{"formula": "substitutional B at a Si dangling-bond site back-bonded to three N atoms near the SiO2/Si3N4 interface", "case": "distance from interface 1 into the amorphous Si3N4: 6.8 Å", "xc": "TASK", "remark": "one site in one model; a metastable level in HSE06; the carrier is trapped on other atoms nearby; the same calculation in HSE06 missed its lab check", "(-1/-2) charge transition level above the VBM of amorphous Si3N4 [eV]": 2.04}